DFT results

- Cd₄ZnTe₅ in R3m: Stillinger-Weber (force field) (remark: without LO-TO splitting) maximum zone-center phonon frequency (no LO-TO splitting) 260 cm^-1
- Mn₄N (tetramanganese nitride) in Pm3̄m: PW91 (remark: doubtful) DOS within ~0.2 eV of E_F 0.947 states/eV per atom, spin polarization near the Fermi level 59.71 %, highest spin moment of any atom 2.853 Bohr magnetons; vs observed: ordered moment = 3.8 μB (for Mn, 1a site)